DFT results

compound; space group; method; result
Pt5AlP; P4/mmm; r²SCAN; "width of the photon-energy interval showing hyperbolic behaviour 0.00 eV; chroma C* 1; perceptual lightness L* 82; CIELAB a* 1; yellowness (b*) 0.0; minimum plasma energy over polarizations 2.86 eV"
trirutile Al2TeO6; -; HSE; computed band-gap energy 4.23 eV
wurtzite-stannite HgCu2GeS4; #31; a photodiode's simulation (drift-diffusion, with HSE06's gap and carriers and r²SCAN's spectrum); "photodiode cut-off frequency 3.29 GHz; efficiency-bandwidth product 2.24 GHz; photodiode saturation current density 846.2 A/cm²; QE at 980 nm 68 %"
GaCo3Fe2; #164; r²SCAN, with independent particles; "imaginary part of the film's refractive index at 365 nm 3.31; refractive index n of the film at 365 nm 2.37"